Calculations on a shorted capacitor of wurtzite Zn0.67Mg0.33O (0001) between N-ended TiN(111) electrodes (8 cation planes thick, ordered alloy with zigzag chains of the rarer cation, rock-salt TiN strained to fit the film, abrupt single-domain model, at the interface that the polarization points toward) with r2SCAN+rVV10 (remark: not checked against measurements; the electrode is strained by up to 6.1%; an electrode reconstructed) yield a d(outermost film cations–first electrode plane) of 1.92 Å, an electrode rumpling (first atomic layer) of 0.05 Å, an areal charge density σ of the nearer electrode half from Bader analysis of -4.33 e/nm², an average Bader charge of the film's outermost O atoms of -1.38 e and a largest outward offset of the film's O from its terminal cation layer of -0.66 Å. Calculations on a short-circuited RhAl/PbTiO<sub>3</sub>/RhAl (001) heterostructure with Rh-terminated RhAl and with PbTiO<sub>3</sub> in the tetragonal P4mm phase (17 cation planes thick, ending in TiO2, CsCl-type RhAl strained to fit the film, abrupt single-domain model, at the interface that the polarization points away from) with r2SCAN+rVV10 (remark: not checked against measurements; the electrode is strained by up to 7.8%) yield a d(outermost film cations–first electrode plane) of 2.33 Å, an electrode rumpling (first atomic layer) of 0.00 Å, an areal charge density σ of the nearer electrode half from Bader analysis of 2.12 e/nm², an average Bader charge of the film's outermost O atoms of -1.15 e and a largest outward offset of the film's O from its terminal cation layer of 0.27 Å.